| Formula | Space group | Case | Theory | Remark | Result | experiment |
|---|---|---|---|---|---|---|
| HfTiTa2Si8 | Pm, #6 | neutral antisite tantalum on the silicon sublattice (site 3 of 8), periodic cell with 24 atoms | r2SCAN | - | density of states within about 0.4 eV of the Fermi level 0.401 states/eV per atom | - |
| NaLaZn3CdP4 | Pm, #6 | - | LDA | doubtful: it includes the strain energy of another functional's geometry | energy of mixing from NaLaCd4P4 and NaLaZn4P4 in the P2/m structure 25.41 meV/atom | - |
| Ta4NbVN6 | P3, #143 | - | MACE-MPA-0 (machine-learned potential) | - | transverse speed of sound in a polycrystal 2.595 km/s; elastic Debye temperature 391.6 K | - |
| Cs2LiGaCl6 | R-3m, #166 | - | PBEsol | - | volume 26 Å³/atom | - |
| BiSb5Te6 | P3m1 | Ge substituting for Sb (site 5 of 5), 20% Ge | revPBE+D3(BJ) | - | calculated gap between filled and empty levels 0.000 eV | - |
| Sr2MnO4 | I4/mmm, #139 | - | PBEsol | - | lattice constant a 3.752 Å; lattice constant c 12.43 Å | a = 3.79, c = 12.43 Å (K2MgF4 type) |
| tantala | Cmmm, #65 | - | PBEsol | - | lattice constant a 3.845 Å; lattice constant b 13.01 Å; lattice constant c 3.863 Å; density 7.596 g/cm³; mean distance to the nearest neighbour 1.936 Å; shortest distance between two atoms 1.903 Å | Ta2O5 (phase not stated): density = 8.2 g/cm³ (printed as specific gravity) |
| TiNb2MoN4 | P-6m2 | (11-20) surface, 5.8 Å film | PBEsol | - | work function 3.4 eV | - |